First-principles data

| crystal | symmetry | functional | result |
|---|---|---|---|
| Ca6Pd5Zn | No. 71 | r2SCAN | Ca 3d contribution to N(E_F) in states per eV per Ca atom 0.26; Pd 4d contribution to N(E_F) in states per eV per Pd atom 0.079; Zn 3d contribution to N(E_F) in states per eV per Zn atom 0.003 |
| Ca4PdPt | No. 15 | r2SCAN | Ca 3d contribution to N(E_F) in states per eV per Ca atom 0.33; Pd 4d contribution to N(E_F) in states per eV per Pd atom 0.093; Pt 5d contribution to N(E_F) in states per eV per Pt atom 0.079 |